When Ca$_{6}$Bi$_{2}$ON [Fm$\bar{3}$m] is calculated with r2SCAN, the bulk modulus B is 57 GPa.
When Ag3TaTe4 [P-43m] is calculated with r2SCAN+rVV10, the bulk modulus B is 22 GPa.
We ran r2SCAN on Rh$_{3}$Zn$_{7}$ [C2/m] and found that its bulk modulus B is 153 GPa.
When Y$_{4}$PtS$_{2}$ [Cmcm] is calculated with r2SCAN, the bulk modulus B is 82 GPa.
When Rb2AgIrCl6 [Fm-3m, #225] is calculated with r2SCAN+rVV10, the bulk modulus B is 41 GPa.
When MgNi3Al2 [P4/mmm] is calculated with r2SCAN, the bulk modulus B is 135 GPa.
We ran r2SCAN on La$_{2}$GaAl$_{2}$Ge [P$\bar{6}$m2] and found that its bulk modulus B is 73 GPa.
When HgBeS$_{2}$ [P$\bar{4}$m2] is calculated with r2SCAN, the bulk modulus B is 75 GPa.